[DD-r²SCANH with spin-orbit coupling] defect chalcopyrite CdGa2S4 [I-4]: energy by which the lowest direct gap exceeds the band gap with the DD-r2SCANH functional = 0.00 eV
[DD-r²SCANH with spin-orbit coupling] H-LaBO₃: energy by which the lowest direct gap exceeds the band gap with the DD-r2SCANH functional = 0.29 eV
[DD-r²SCANH with spin-orbit coupling] orthorhombic Ba₂PtH₆ [Cmce, orthorhombic]: energy by which the lowest direct gap exceeds the band gap with the DD-r2SCANH functional = 0.01 eV
[DD-r²SCANH with spin-orbit coupling] rhombohedral Hg₂RhTaO₆ [R-3, rhombohedral]: energy by which the lowest direct gap exceeds the band gap with the DD-r2SCANH functional = 1.03 eV
[DD-r²SCANH] (H3O)2NaAl3F12 [R-3m]: energy by which the lowest direct gap exceeds the band gap with the DD-r2SCANH functional = 0.04 eV
[DD-r²SCANH with spin-orbit coupling] tetragonal HfB₂O₅ [I4₁/amd, tetragonal]: energy by which the lowest direct gap exceeds the band gap with the DD-r2SCANH functional = 0.00 eV
[DD-r²SCANH] trolleite (Al₄(PO₄)₃(OH)₃): energy by which the lowest direct gap exceeds the band gap with the DD-r2SCANH functional = 0.05 eV
[DD-r²SCANH with spin-orbit coupling] orthorhombic Li₃CuO₂ [Ibam, orthorhombic]: energy by which the lowest direct gap exceeds the band gap with the DD-r2SCANH functional = 0.00 eV